Computed values

At the r2SCAN meta-GGA level, interstitial W in zinc-blende AlP [F-43m] shows a distance from the W atom to its nearest neighbour, Al (charge +3) of 2.60 Å, a distance from the W atom to its nearest neighbour, Al (charge +2) of 2.52 Å, a distance from the W atom to its nearest neighbour, Al (charge +1) of 2.51 Å and a distance from the W atom to its nearest neighbour, Al (charge 0) of 2.48 Å.